First-principles data

Within HSE06 hybrid DFT, monoclinic Ag$_5$InF$_8$(110) surface (C2/m, monoclinic) (outermost layer a half layer of Ag, subsurface Ag and F, from the bulk band edges) is found to have an ionization potential of 7.75 eV. The (010) surface of C8H8BF2LiN2O4 (P21/m) (ending in N (out of ON) over C, 2 H, C, C, 2 H, 2 H, C, C, 2 H, C, ON, O, C, LiBF2, C, O, ON, C, 2 H, C, C, 2 H, 2 H, C, C, 2 H, C, ON and O, from the bulk band edges) was studied in r²SCAN+rVV10, where its ionization potential equals 7.75 eV. orthorhombic BeSnAsP(110) surface (I2$_1$2$_1$2$_1$, orthorhombic) (outermost layer P, subsurface BeSn, from the bulk band edges) was studied in r2SCAN meta-GGA, where its ionization potential equals 5.17 eV. triclinic Ge$_3$Si$_{13}$(-211) surface (P1, triclinic) (outermost layer Ge$_2$Si$_6$, subsurface GeSi$_7$, from the bulk band edges) was studied in r2SCAN meta-GGA, where its ionization potential equals 5.03 eV. The (001) surface of Cu6TaNbS8 (P-4m2) (ending in half a plane of Cu over 4 S, from the bulk band edges) was studied in HSE06 hybrid DFT, where its ionization potential equals 5.25 eV. orthorhombic Nd$_2$Te$_3$(101) surface (Pnma, orthorhombic) (outermost layer Te, subsurface Te and Te, from the bulk band edges) was studied in r²SCAN+rVV10 (remark: 4f levels left out), where its ionization potential equals 5.37 eV. monoclinic MnSeO$_3$(001) surface (P2$_1$/c, monoclinic) (outermost layer O, subsurface Se, from the bulk band edges) was studied in r²SCAN+U, where its ionization potential equals 5.94 eV. Within HSE06 hybrid DFT, rhombohedral Rb$_4$CaBr$_6$(10-11) surface (R-3c, rhombohedral) (outermost layer Rb, subsurface Br, from the bulk band edges) is found to have an ionization potential of 6.77 eV.